Simulation summary

Within r2SCAN meta-GGA, a Zn atom (bonded to 4 O; 3.55 Å from the defect) at an O vacancy (charge 0; the missing O was bonded to 1 In and 4 Zn; nearest metals Zn at 1.7 Å, Zn at 1.7 Å, In at 2.3 Å, Zn at 2.3 Å and Zn at 2.4 Å) in amorphous In-Zn oxide (In:Zn = 1:5) (remark: not checked against measurements; a learned potential made the glass; it may ionize in a larger cell; with the core hole its sign may differ) is found to have an initial-state Zn 1s core-level shift (CLS) from the mean Zn binding energy in the defect-free film of -0.01 eV and an initial-state ΔBE(Zn 1s) vs. the same atom without the defect of -0.03 eV.
an O vacancy near the a-Al₂O₃/c-In₂O₃(001) (bixbyite) interface (1.9 Å into the amorphous Al2O3 from interface 1, total charge +2, reaction: H in the O vacancy + H on a nearby anion → the vacancy + H2) was studied in r²SCAN + harmonic transition-state theory (remark: one path at one site in one model; only H's modes are counted; no tunnelling; not checked against measurements), where its hydrogen/deuterium rate ratio of the forward reaction at 125 °C equals 3.9, its hydrogen/deuterium rate ratio of the forward reaction at 400 °C equals 2.5, its deuterium kinetic isotope effect (kH/kD) for the backward reaction at 125 °C equals 2.5 and its deuterium kinetic isotope effect (kH/kD) for the backward reaction at 400 °C equals 2.2.
Within binary-encounter-Bethe (BEB) theory on Hartree-Fock orbitals with an ωB97M-V threshold, gaseous GaH2(NMe2) (name: (dimethylamido)dihydridogallium) (remark: not checked against measurements) is found to have an electron-impact ionisation rate coefficient for Maxwellian electrons at kT = 2 eV of 4.1e-16 m³/s, an electron-impact ionisation rate coefficient for Maxwellian electrons at kT = 3 eV of 2.8e-15 m³/s, an electron-impact ionisation rate coefficient for Maxwellian electrons at kT = 5 eV of 1.6e-14 m³/s and an electron-impact ionisation rate coefficient for Maxwellian electrons at kT = 10 eV of 8.1e-14 m³/s.
The reaction Ru(dmbd)(CO)3 → C9H9O3Ru* + H* (by C-H scission; Ru(dmbd)(CO)3 = tricarbonyl(2,3-dimethylbutadiene)ruthenium) on bare Co(0001) slab (0.84 nm² cell, gas at 10 Pa) was studied in transition-state theory on optB88-vdW//r²SCAN+rVV10 (remark: r2SCAN+rVV10 missed its lab check on sticking probabilities; crowded by its periodic images; with estimated vibrations), where its Arrhenius activation energy referenced to the adsorbed state at 250 °C equals 0.52 eV, its log10 of the surface reaction rate constant relative to the adsorbed state, k in s⁻¹, T = 250 °C equals 8.3, its log10 kr (reverse reaction, kr in s⁻¹) at 250 °C equals 7.6 and its log10 of the reaction probability per surface collision at 250 °C equals 0.0.
Within r²SCAN ΔSCF on r²SCAN+rVV10 geometries, a C atom (bonded to 2 H, N and C) of intact adsorbed BuNH2 on amorphous HfO₂ surface with OH at an areal density of 6.7 nm⁻² (coverage 0.84 per nm²) (remark: not checked against measurements; one small patch, and a learned potential made the glass) is found to have a core-level C 1s binding-energy shift (relative to C bonded to 2 H, N and C in gaseous BuNH2) of -0.61 eV, an initial-state part of the C 1s shift (relative to C bonded to 2 H, N and C in gaseous BuNH2) of 0.72 eV and a final-state (screening) part of the C 1s shift (relative to C bonded to 2 H, N and C in gaseous BuNH2) of -1.33 eV.
polar orthorhombic (Pca21) HfO2 with Al on 18.8% of the cation sites and compensating vacancies on 4.69% of the O sites (stress-free, one quasi-random Hf26Al6O61 cell, single domain, axis 1 the long one and 3 along the polarization as counted from fluorite) was studied in DFT-LDA (remark: not checked against measurements; the polar phase is strongly distorted), where its stiffness matrix element C11 equals 295 GPa, its stiffness matrix element C22 equals 378 GPa, its stiffness matrix element C33 equals 357 GPa, its stiffness matrix element C23 equals 130 GPa, its stiffness matrix element C13 equals 86 GPa and its stiffness matrix element C12 equals 122 GPa.
Within PW6B95-D3(BJ)//ωB97X-D3(BJ), the gas-phase abstraction Ir(EtCp)(cod) + OH → Ir(cyclo[C(CHCH3)CHCHCHCH])(cod) + H2O (cod: 1,5-cyclooctadiene) (remark: the same calculation in ωB97M-V missed its lab check on transition metals' reaction enthalpies) is found to have a H(products) − H(reactants) at 298 K of -121.0 kJ/mol.
the bcc Mo(110) / one sheet of h-BN / bcc Mo(110) junction (listed from the bottom up, matched at 7:9:7 surface cells, strained by up to 1.3%, each crystal's close-packed rows turned from the last one's by 6° then 6°, taking the sheet's zigzag rows) was studied in LAK + Landauer transport (remark: the same calculation in r2SCAN missed its lab check on sharp joins of pure metals; an idealized interface; a layer is distorted or partly rebuilt), where its area-normalized resistance equals 5.88 fΩ m², its mean electron reflection probability equals 86.9 % and its Landauer conductance divided by cross-sectional area equals 0.1477 ×10¹⁵ S/m².
The reaction O-H* + HfCl4 → O-HfCl3* + HCl at a full inhibitor layer of bis(dimethylamino)dimethylsilane (bound by SiMe2(NMe2)2 + H* → SiC4H12N* + C2H7N; 0.7 per nm²) on methylated amorphous SiO2 (a model of SiOCH), with 2.8 Si-CH3 and 1.4 OH per nm² (1.45 nm² cell) was studied in ωB97M-V//r²SCAN+rVV10 (remark: not checked against measurements; one patch of a glass that a learned potential made; the slab may have a lower form), where its ETS relative to the separated reactants equals 0.21 eV, its activation barrier relative to the adsorbed state equals 0.75 eV, its transition-state destabilization by the inhibitor (positive if raised), inhibited minus uninhibited surface at their respective best sites equals 0.43 eV, its energy of the adsorbed products relative to the separated reactants equals -0.17 eV and its overall reaction energy, separated reactants to separated products equals 0.18 eV.
Ru(acac)3 adsorbed on Ru(0001) precovered with 1.3 acac per nm² (1.59 nm² cell, acac: acetylacetonate) was studied in rev-vdW-DF2 (remark: this method missed its lab check on clean surfaces), where its binding energy to the surface (negative if bound) equals -2.32 eV and its ΔΔE_ads vs. clean surface (positive = weaker binding) equals 0.83 eV.
The band of the N-C stretch of CH3 bonded to N (mixed with the C-C stretch of CH3 bonded to C; the lower in wavenumber of 2 such; 3 modes per cell) at the reacting site after the step O-H* + Hf(NEtMe)4 → O-Hf(NEtMe)3* + HNEtMe on 2×1-reconstructed (100) face of silicon with each row consisting of identically oriented OH–Si–Si–H dimers (1.2 nm² cell) was studied in rev-vdW-DF2 (remark: the product may have lower forms), where its harmonic vibrational frequency (intensity-weighted average) equals 983 1/cm.
A Ga atom (bonded to 4 O; 2.30 Å from the defect) at an O vacancy holding one H (charge -1; as H on metal; the missing O was bonded to 2 Ga and 1 Zn; nearest metals Zn at 1.2 Å, Ga at 1.8 Å, Ga at 2.2 Å, Zn at 3.1 Å and Zn at 3.6 Å) in amorphous In-Ga-Zn oxide (In:Ga:Zn = 1:3:2) was studied in r2SCAN meta-GGA (remark: not checked against measurements; a learned potential made the glass; metals trap two of the electrons, and in HSE06 such forms are almost never as stable as charge +1; includes a lasting rearrangement of the glass; without the cell's charged background, about 0.2 eV higher per unit of positive charge; with the core hole its sign may differ), where its initial-state Ga 1s core-level shift (CLS) from the mean Ga binding energy in the defect-free film equals 0.27 eV and its initial-state ΔBE(Ga 1s) vs. the same atom without the defect equals 0.52 eV.